DFT results

r2SCAN+rVV10 run on Be1 Ge1 Te6 W2 (P1̄) finished: volume = 27.5 Å³ per atom
r2SCAN+U+rVV10 run on Ag1 Fe1 O4 Se1 (P2₁/c) finished: formation energy = -1.00 eV per atom
DFT-PBEsol run on C3 Ca1 Mn4 (P4/mmm) finished: net magnetic moment = 0.00 μB per atom
DFT-r2SCAN run on Ag1 La2 Nb1 (Fm3̄m), without spin polarization finished: volume = 26.1 Å³ per atom